Calculated properties

With DFT-r2SCAN, we obtain for Ca2Ni4AgAs3 (P-4m2) a formation energy of -0.6 eV/atom. With BEEF-vdW, we obtain for Mn₅Co₆Al (Cmmm, orthorhombic) a magnetic moment of 1.7 μB/atom. With PET-MAD-S 1.6 (machine-learned potential), we obtain for Ag₄Au₄Al (Cm, monoclinic) (under biaxial strain of -2% in the (001) plane) a volume of 17 Å³/atom. Calculations on STO (R3c, rhombohedral) with DD-RSH-CAM yield a theoretical smallest direct gap of 4.463 eV. When SrTiO3 (cubic perovskite, Pm-3m) is measured, the smallest direct gap is 3.75 eV (Γ-Γ). With MACE-MPA-0 (machine-learned potential), we obtain for Li₂CdIn (F4̄3m, cubic) a volume of 19 Å³/atom. Calculations on Co2Pt2PdNi (P4mm) (-1.5% biaxial strain in the (001) plane) with AM05 yield a density of states within about 0.2 eV of the Fermi level of 1.069 states/eV per atom, a spin polarisation near the Fermi level of -59.26 % and a largest spin moment on one atom of 1.851 μB. Calculations on Pt₁₂Ni₂Ru (I4/m, tetragonal) with BEEF-vdW yield a theoretical band gap of 0.0 eV. With DFT-r2SCAN, we obtain for LiRu₃C (Pm3̄m, cubic) a volume of 13 Å³/atom. Calculations on lead(II) sulfide (Pm3̄m, cubic) (at 1.5 GPa) with DFT-PBEsol yield a mean Fermi velocity of 5.370 10⁵ m/s. With LMBJ, we obtain for Au₂CdSiSe₃Te (Cm, monoclinic) an electron effective mass of 0.15 m_e. With DFT-PBEsol, we obtain for GdLuO₃ (P6₃/mmc, hexagonal) (at the lattice parameters of GdScO₃) a magnetic moment of 1.4 μB/atom. Calculations on ordered Zr₀.₅Ti₀.₅Se₂ (P2/m, monoclinic) (-3% (001) biaxial strain, out-of-plane dimension fixed) with mBEEF yield a density of states within about 0.2 eV of the Fermi level of 0.111 states/eV per atom.